{"formula": "orthorhombic BaGa₃Ni₅", "sg": "No. 65", "xc": "DFT (r2SCAN)", "volume [Å³/atom]": 15.9}
{"formula": "BiTa3O9", "sg": "P-3m1", "xc": "DFT (r2SCAN)", "volume [Å³/atom]": 14.2}